DFT results

* bismuth trioxide (Iba2): DD-RSH-CAM with spin-orbit coupling calculated DD-RSH-CAM minimum direct gap minus fundamental gap 0.32 eV
* zinc metasilicate (P2₁): DD-RSH-CAM with spin-orbit coupling calculated DD-RSH-CAM minimum direct gap minus fundamental gap 0.05 eV
* ZrNbO₃N (P1̄): DD-RSH-CAM with spin-orbit coupling calculated DD-RSH-CAM minimum direct gap minus fundamental gap 0.21 eV
* Hg2GeSe4 (Pc): DD-RSH-CAM with spin-orbit coupling calculated DD-RSH-CAM minimum direct gap minus fundamental gap 0.00 eV